DFT results

α-cristobalite SiO2(101) with 4.9 single silanols per nm², band of the Si-O stretch of OH bonded to Si (the higher in wavenumber of 2 such; one mode per cell) at the reacting site after the step O-H* + Hf(MeCp)2Me(OMe) → O-Hf(MeCp)Me(OMe)* + MeCpH, 1.6 nm² cell by r2SCAN+rVV10 (remark: not checked against measurements; the product may have lower forms) -> absolute IR intensity A per cell (E-field perpendicular to the surface) 66 km/mol